Calculated properties

At the r2SCAN meta-GGA level, a sheet of Hf2SnS3Se3 (-3% biaxial strain in its plane) shows an ionization potential of 5.97 eV.
At the WC level, InAlN2 (P3m1) shows a calculated lowest direct bandgap of 0.928 eV. When Al0.5In0.5N (alloy, wurtzite, P63mc) is measured, the optical gap is 2.56 eV (film, sputtered on sapphire, degenerate n-type 10^20-10^21 cm-3, Burstein-Moss shifted).
According to HSE03, a 2D sheet of ScCl3 has a CBM depth below vacuum of 3.77 eV.
According to DFT (PBE), KAgTe (P4/nmm) has a hole eff. mass (directional harmonic avg.) of 0.325 mₑ, a Voigt–Reuss–Hill shear modulus of 10.80 GPa, a polycrystalline Young's modulus (Hill) of 27.93 GPa, an elastic constant C11 of 43.98 GPa and an elastic constant C12 of 7.67 GPa.
At the rev-vdW-DF2 level, HfPtSe4 (P2/m) shows a volume per atom of 23.2 A^3/atom.
At the DFT (PBE) level, GaBP2 (P-4m2) shows a volume per atom of 15.9 A^3/atom.
According to HSE06@PBE, Sr6N2BiAs (Fm-3m) (on the lattice of Sr6N2BiSb) has a calculated electronic band gap of 1.20 eV.
According to DFT (PBE), Ti2PtNiGe2 (P-4m2) has a formation energy of -0.76 eV atom⁻¹.